Calculated properties

When Cu2PdGeO5 in P63/mmc is calculated with r2SCAN, the largest atomic magnetic moment is 0.77 Bohr magnetons, the spontaneous magnetization is 0.00 T, the abs((N_↑ − N_↓)/(N_↑ + N_↓)) at EF is 0.00 % and the magnetic energy difference ΔE = E_other − EFM (lowest-energy other order) is -13 meV per magnetic atom.